When substitutional C on the O site in the W(001)/orthorhombic Hf0.5Zr0.5O2/W(001) stack (at interface 1, in the electrode monolayer next to the oxide, with 2 Hf–defect and 1 W–defect bonds, 7.5×10¹³ cm⁻²) is calculated with DFT (PBEsol) (remark: one site in one model; the defect moves or rebonds away from this site; not checked against measurements), the defect formation energy (DFE) at the electrode's E_F, w.r.t. C(graphite) and molecular O2 is 3.74 eV.